Simulation summary

Q: What does DFT-PBEsol give for Ni4HfZrSi4 in No. 65?
A: The density of states within about 0.2 eV of the Fermi level is 0.533 states/eV per atom.

Task: estimate the PET-MAD-S 1.6 (machine-learned potential) result for GaAl3P2N6 in No. 156 (remark: without LO-TO splitting).
Answer: top optical phonon 708 cm⁻¹

Q: What does DFT-HSE06 give for GeSi2O6 in No. 5 (uniaxially strained by -2.4% along [100])?
A: The theoretical smallest direct gap is 6.747 eV.

Q: What does DFT-PBEsol give for orthorhombic CaCl2 in Pnnm (remark: without LO-TO splitting)?
A: The top optical phonon is 246 cm⁻¹.

Q: What does HSE06@PBE give for Sr2ZnS3 in No. 62 (under biaxial strain of +2.4% in the (001) plane)?
A: The theoretical band gap is 3.34 eV.

Q: What does DFT (LDA) give for In3GaSe4 in No. 8 (remark: doubtful: the gap is so narrow that the bands may be crossed or inverted)?
A: The theoretical smallest direct gap is 0.137 eV.

Task: estimate the PW91 result for YAlS3 in No. 167 (external pressure of 2.5 GPa).
Answer: theoretical smallest direct gap 1.412 eV

Q: What does DFT (LDA) give for willemite-II Si3N4 in I-43d (remark: doubtful: it includes the strain energy of another functional's geometry)?
A: The energy relative to the P31c structure is 77.30 meV/atom.

Experimentally, unstrained NaNbO3 (perovskite, Pbcm) has a band gap of 3.3 eV.
Q: What does HSE06@PBE give for T2-phase sodium niobate (under biaxial strain of +2% in the (110) plane)?
A: The theoretical band gap is 3.39 eV.

Task: estimate the RPBE result for Cr4GaAlC2 in No. 187 (remark: doubtful: it includes the strain energy of another functional's geometry).
Answer: energy of formation -0.13 eV per atom

Task: estimate the DFT-PBE result for cubic SnTiO3.
Answer: theoretical smallest direct gap 1.150 eV

Task: estimate the PBE+U result for Tl4MnF7 in I-4m2.
Answer: volume 25.4 Å³ per atom